* bixbyite indium oxide, N_{O}-Sn_{In} pair, lowest-energy configuration for each charge state: r2SCAN (remark: the pair may not be bound; not checked against measurements) lowest principal value of the elastic dipole (positive if it expands the crystal) (charge +2, Fermi level at the valence band top) -4.3 eV, middle principal value of the elastic dipole (positive if it expands the crystal) (charge +2, Fermi level at the valence band top) 2.1 eV, highest principal value of the elastic dipole (positive if it expands the crystal) (charge +2, Fermi level at the valence band top) 8.6 eV
* wurtzite aluminum nitride, Hf_{Al}-Li_{Al} pair, lowest-energy configuration for each charge state: r2SCAN (remark: not checked against measurements) lowest principal value of the elastic dipole (positive if it expands the crystal) (charge 0) 7.1 eV, middle principal value of the elastic dipole (positive if it expands the crystal) (charge 0) 16.0 eV, highest principal value of the elastic dipole (positive if it expands the crystal) (charge 0) 18.3 eV
* monoclinic zirconia (space group #14), Ta_{Zr}-Y_{Zr} pair, lowest-energy configuration for each charge state: r2SCAN (remark: the supercell may bias an open shell's anisotropy; not checked against measurements) lowest principal value of the elastic dipole (positive if it expands the crystal) (charge -1, Fermi level at the valence band top) 2.2 eV, middle principal value of the elastic dipole (positive if it expands the crystal) (charge -1, Fermi level at the valence band top) 3.5 eV, highest principal value of the elastic dipole (positive if it expands the crystal) (charge -1, Fermi level at the valence band top) 7.4 eV
* theta-Al2O3 (space group C2/m), Ga on Al's site next to a vacancy of O, in its lowest form at each charge: DD-r2SCAN (remark: the supercell may bias an open shell's anisotropy; not checked against measurements) lowest principal value of the elastic dipole (positive if it expands the crystal) (charge -1, Fermi level at the valence band top) -3.8 eV, middle principal value of the elastic dipole (positive if it expands the crystal) (charge -1, Fermi level at the valence band top) 5.6 eV, highest principal value of the elastic dipole (positive if it expands the crystal) (charge -1, Fermi level at the valence band top) 8.2 eV
* zinc-blende gallium arsenide, Sn_{Ga}-V_{As} pair, lowest-energy configuration for each charge state: HSE06 lowest principal value of the elastic dipole (positive if it expands the crystal) (charge +2, Fermi level at the valence band top) 2.8 eV, middle principal value of the elastic dipole (positive if it expands the crystal) (charge +2, Fermi level at the valence band top) 6.1 eV, highest principal value of the elastic dipole (positive if it expands the crystal) (charge +2, Fermi level at the valence band top) 6.1 eV
* zinc-blende ZnSe, Li_{Zn}-V_{Se} pair, lowest-energy configuration for each charge state: DD-r2SCAN (remark: not checked against measurements) lowest principal value of the elastic dipole (positive if it expands the crystal) (charge -1, Fermi level at the valence band top) -11.8 eV, middle principal value of the elastic dipole (positive if it expands the crystal) (charge -1, Fermi level at the valence band top) -6.6 eV, highest principal value of the elastic dipole (positive if it expands the crystal) (charge -1, Fermi level at the valence band top) -5.0 eV
* B1 zirconium nitride, Ge_{Zr}-V_{Zr} pair, in the lowest-energy configuration along its migration path: RPBE (remark: a rival form or path lies close; not checked against measurements) lowest principal value of the elastic dipole (positive if it expands the crystal) -2.7 eV, middle principal value of the elastic dipole (positive if it expands the crystal) -1.7 eV, highest principal value of the elastic dipole (positive if it expands the crystal) -1.7 eV
* HZO (HfZrO₄) (space group #7), N_{O}-Sr_{Hf} pair, chemically ordered alloy, most stable configuration at every charge state: r2SCAN (remark: not checked against measurements) lowest principal value of the elastic dipole (positive if it expands the crystal) (charge +1, Fermi level at the valence band top) 14.6 eV, middle principal value of the elastic dipole (positive if it expands the crystal) (charge +1, Fermi level at the valence band top) 18.5 eV, highest principal value of the elastic dipole (positive if it expands the crystal) (charge +1, Fermi level at the valence band top) 26.8 eV
* baddeleyite-type hafnium oxide, S_{O}-V_{Hf} pair, lowest-energy configuration for each charge state: HSE06 (remark: not checked against measurements) lowest principal value of the elastic dipole (positive if it expands the crystal) (charge -4, Fermi level at the valence band top) 1.3 eV, middle principal value of the elastic dipole (positive if it expands the crystal) (charge -4, Fermi level at the valence band top) 13.7 eV, highest principal value of the elastic dipole (positive if it expands the crystal) (charge -4, Fermi level at the valence band top) 24.5 eV
* zinc-blende cadmium telluride, V_{Cd}-V_{Cd} pair, lowest-energy configuration for each charge state: r2SCAN (remark: not checked against measurements) lowest principal value of the elastic dipole (positive if it expands the crystal) (charge -2, Fermi level at the valence band top) -13.2 eV, middle principal value of the elastic dipole (positive if it expands the crystal) (charge -2, Fermi level at the valence band top) -8.8 eV, highest principal value of the elastic dipole (positive if it expands the crystal) (charge -2, Fermi level at the valence band top) -7.9 eV
* zinc-blende ZnS (space group F-43m), Ag on Zn's site next to a vacancy of Zn, in its lowest form at each charge: DD-r2SCAN (remark: the pair may not be bound; not checked against measurements) lowest principal value of the elastic dipole (positive if it expands the crystal) (charge -3, Fermi level at the valence band top) -0.1 eV, middle principal value of the elastic dipole (positive if it expands the crystal) (charge -3, Fermi level at the valence band top) 0.3 eV, highest principal value of the elastic dipole (positive if it expands the crystal) (charge -3, Fermi level at the valence band top) 0.9 eV
* diamond-cubic germanium, As_{Ge}-V_{Ge} pair, lowest-energy configuration for each charge state: r2SCAN lowest principal value of the elastic dipole (positive if it expands the crystal) (charge 0) -16.3 eV, middle principal value of the elastic dipole (positive if it expands the crystal) (charge 0) -7.0 eV, highest principal value of the elastic dipole (positive if it expands the crystal) (charge 0) 1.4 eV
* α-quartz germanium dioxide, Gaᵢ, in the lowest-energy configuration along its migration path: r2SCAN (remark: a rival form or path lies close; not checked against measurements) lowest principal value of the elastic dipole (positive if it expands the crystal) (charge +3, Fermi level at the valence band top) -0.8 eV, middle principal value of the elastic dipole (positive if it expands the crystal) (charge +3, Fermi level at the valence band top) -0.3 eV, highest principal value of the elastic dipole (positive if it expands the crystal) (charge +3, Fermi level at the valence band top) 3.1 eV
* alpha-quartz silica, P_{Si}-S_{O} pair, lowest-energy configuration for each charge state: DD-r2SCAN (remark: the pair may not be bound; the supercell may bias an open shell's anisotropy; not checked against measurements) lowest principal value of the elastic dipole (positive if it expands the crystal) (charge +2, Fermi level at the valence band top) -3.5 eV, middle principal value of the elastic dipole (positive if it expands the crystal) (charge +2, Fermi level at the valence band top) -1.6 eV, highest principal value of the elastic dipole (positive if it expands the crystal) (charge +2, Fermi level at the valence band top) 5.0 eV
* cubic yttrium oxide (space group #206), Al_{Y}-N_{O} pair, lowest-energy configuration for each charge state: r2SCAN (remark: the supercell may bias an open shell's anisotropy; not checked against measurements) lowest principal value of the elastic dipole (positive if it expands the crystal) (charge +2, Fermi level at the valence band top) -11.0 eV, middle principal value of the elastic dipole (positive if it expands the crystal) (charge +2, Fermi level at the valence band top) -3.2 eV, highest principal value of the elastic dipole (positive if it expands the crystal) (charge +2, Fermi level at the valence band top) 3.1 eV
* wurtzite zinc oxide, vanadium replacing Zn, lowest-energy configuration for each charge state: HSE06 (remark: not checked against measurements) lowest principal value of the elastic dipole (positive if it expands the crystal) (charge +3, Fermi level at the valence band top) 11.2 eV, middle principal value of the elastic dipole (positive if it expands the crystal) (charge +3, Fermi level at the valence band top) 15.2 eV, highest principal value of the elastic dipole (positive if it expands the crystal) (charge +3, Fermi level at the valence band top) 15.2 eV